Simulation summary

Calculations on Ga on Hf's site next to Ta on Hf's site in HfZrO4 [Pc] (polar orthorhombic phase, Hf and Zr in alternate (001) planes, charge -1, spin 1/2, about C1 symmetry, nucleus: Ta with 7 O at 1.98 to 2.33 Å, part of the defect and with the most spin) with HSE06 (remark: transition-metal guests' couplings missed their lab check; much of the isotropic part may be the PAW potential's error; the PAW potential made test molecules' isotropic parts too large; the orbital term is left out, and may be large; the isotropic part lacks core polarization; in a test radical the isotropic part was over 25% off the all-electron value) yield a principal ¹⁸¹Ta hyperfine value (smallest in size) of -375 MHz, a principal ¹⁸¹Ta hyperfine value (middle in size) of -408 MHz and a principal ¹⁸¹Ta hyperfine value (largest in size) of -620 MHz.